Simulation summary

According to HSE06, a normal Si–Si bond plus one extra Cl atom near the interface of SiO₂ with Si₀.₇₅Ge₀.₂₅(001) pseudomorphically strained to Si (at a depth of 1.6 Å in the Si₀.₇₅Ge₀.₂₅ from interface 1) (remark: one site in one model; the passivant doesn't stay bonded at the defect; its depth differs with its charge) has a net spin moment (charge state -1) of 0.00 μB, a length of the Cl atom's shortest bond, to Si (charge state -1) of 2.275 Å and an intrinsic atomic orbital (IAO) charge of the Cl atom (charge state -1) of -0.37 e.
According to HSE06, interstitial H near the interface of HfO2/SiO2 on Si(110) (0.6 Å into the Si from interface 1, the upper (110) face of Si against SiO2, bonded to 1 Si at charge +1, bonded to 1 Si at charge -1) (remark: one site in one model) has a net spin moment (charge state 0) of 1 μB, a length of the H atom's shortest bond, to Si (charge state 0) of 1.542 Å, an intrinsic atomic orbital (IAO) charge of the H atom (charge state 0) of -0.16 e and a largest Hirshfeld spin of one atom, on Si (charge state 0) of 0.22 μB.